Simulation summary

formula	space group	theory	remark	ratio of bulk modulus to shear modulus	longitudinal wave speed cL [km/s]	transverse speed of sound [km/s]	average sound velocity [km/s]	characteristic Debye temperature Θ [K]	κph,min [W/(m·K)]
Zr₆CoCl₁₅	#229	DFT-r2SCAN	-	1.56	4.18	2.46	2.72	279	0.60
CoMoO₃(SeO₃)·H₂O	#2	r2SCAN+U	-	1.82	4.94	2.79	3.10	411	1.2
C₉H₁₇NO₄	#4	r2SCAN+rVV10	-	1.65	4.18	2.42	2.69	406	1.3
RhPt3Si4	Pm	DFT-r2SCAN	metallic, and in good metals electrons carry most of the heat	2.22	5.33	2.82	3.16	384	1.0